Simulation summary

| compound | symmetry | case | functional | remark | result | experiment |
|---|---|---|---|---|---|---|
| ScVMo$_2$ | P2/m, no. 10 | - | LDA | - | mean density of states in a window of roughly ±0.2 eV centred on E$_F$ 1.014 states/eV per atom; mean Fermi velocity ⟨v$_F$⟩ 3.790 10⁵ m/s | - |
| cubic monostrontium ruthenate | - | under 3 GPa | GGA-PBE | not the ground state | magnetization M 0.40 μB per atom | SrRuO3 (orthorhombic) at ambient pressure: saturation moment per atom 0.28 μB (low temperature) |
| InFe$_3$O$_6$ | R3, no. 146 | - | PW91+U | - | magnetization M 0.50 μB per atom | - |
| ZnSiN$_2$ (zinc silicon nitride) | R3m, no. 160 | - | PBE+D3(BJ) | - | lattice constant a 3.060 Å; c 15.56 Å; ρ 4.797 g/cm³; average nearest-neighbor distance ⟨d$_{NN}$⟩ 1.780 Å | - |
| NbMoCN | R3m, no. 160 | - | PET-MAD-S 1.6 (machine-learned potential) | - | softest optical mode frequency at q = 0 (negative if unstable) 165.6 cm⁻¹ | - |
| TiRu$_3$Al$_6$ | Amm2, no. 38 | under 5 GPa | GGA-PBEsol | - | lattice constant a 4.314 Å; unit cell dimension b 4.310 Å; c 14.64 Å; ρ 6.258 g/cm³; average nearest-neighbor distance ⟨d$_{NN}$⟩ 2.543 Å | - |
| PbAsSe | - | freestanding sheet | HSE06@PBE | - | computed direct gap E$_g$,dir 1.428 eV | - |
| Ge$_6$SiC$_5$ | Cm, no. 8 | under 12 GPa | vdW-DF-cx | - | computed band gap E$_g$ 0.00 eV | - |